- TiSnNbO₆ (#163): r2SCAN+U Ti RMS displacement per axis at 298 K 0.068 Å, Sn RMS displacement per axis at 298 K 0.061 Å, Nb RMS displacement per axis at 298 K 0.064 Å, O RMS displacement per axis at 298 K 0.074 Å
- NbSb2 (C2/m): r²SCAN Nb RMS displacement per axis at 298 K 0.060 Å, Sb RMS displacement per axis at 298 K 0.069 Å
- HfCoAs (#62): r²SCAN Hf RMS displacement per axis at 298 K 0.060 Å, Co RMS displacement per axis at 298 K 0.069 Å, As RMS displacement per axis at 298 K 0.061 Å
- BaCo₂V₂O₈ (barium cobalt vanadate) (#142): r2SCAN+U Ba RMS displacement per axis at 298 K 0.092 Å, Co RMS displacement per axis at 298 K 0.077 Å, V RMS displacement per axis at 298 K 0.070 Å, O RMS displacement per axis at 298 K 0.090 Å
- Gd₂GeO₅ (#14): r²SCAN Gd RMS displacement per axis at 298 K 0.070 Å, Ge RMS displacement per axis at 298 K 0.066 Å, O RMS displacement per axis at 298 K 0.090 Å
- BaCo₂(PO₄)₂ (#148): r2SCAN+U Ba RMS displacement per axis at 298 K 0.097 Å, Co RMS displacement per axis at 298 K 0.077 Å, P RMS displacement per axis at 298 K 0.068 Å, O RMS displacement per axis at 298 K 0.088 Å
- KPrTe₂ (#166): r2SCAN+rVV10 K RMS displacement per axis at 298 K 0.142 Å, Pr RMS displacement per axis at 298 K 0.109 Å, Te RMS displacement per axis at 298 K 0.111 Å
- Zn₂Mn₃O₈ (#186): r2SCAN+U Zn RMS displacement per axis at 298 K 0.073 Å, Mn RMS displacement per axis at 298 K 0.058 Å, O RMS displacement per axis at 298 K 0.071 Å
- Sr₃MnTiO₇ (#107): r2SCAN+U Sr RMS displacement per axis at 298 K 0.073 Å, Mn RMS displacement per axis at 298 K 0.053 Å, Ti RMS displacement per axis at 298 K 0.059 Å, O RMS displacement per axis at 298 K 0.082 Å
- Ca3Cr3N5 (P-1): r²SCAN Ca RMS displacement per axis at 298 K 0.096 Å, Cr RMS displacement per axis at 298 K 0.073 Å, N RMS displacement per axis at 298 K 0.096 Å
- inverse perovskite Dy₃InN: r²SCAN Dy RMS displacement per axis at 298 K 0.076 Å, In RMS displacement per axis at 298 K 0.082 Å, N RMS displacement per axis at 298 K 0.072 Å
- Sc2O2Se (P63/mmc): r²SCAN Sc RMS displacement per axis at 298 K 0.066 Å, O RMS displacement per axis at 298 K 0.073 Å, Se RMS displacement per axis at 298 K 0.068 Å